Calculated properties

* HfNiGa2 (I4mm): r²SCAN unscreened Drude plasma frequency ħω_p 1.64 eV, energy of the lowest plasmon mode 16.46 eV, total solar absorptance of an opaque surface 46 %, visible light transmittance of a 10 nm film 19 %, spectral extent of optical hyperbolicity 0.00 eV, mean imaginary dielectric constant ε₂ due to interband transitions at wavelengths of 800 to 2500 nm 34